Compound & System & Theory & Remark & Quadrupole coupling C_Q of ¹⁷O [MHz] \\
\hline
amorphous InGaZnO4 cooled from the melt at 3 K/ps & O atom (bonded to 2 Ga and 1 Zn; 2.88 Å from the defect) at interstitial H (charge +1; as a hydroxyl; nearest metals Ga at 2.3 Å, Ga at 2.7 Å, In at 2.8 Å, Zn at 2.9 Å and In at 3.0 Å) & HSE06 on r2SCAN geometries & such values missed their lab check; a learned potential made the glass; includes a lasting rearrangement of the glass; the sign means little, as η is near 1 & 6.19 \\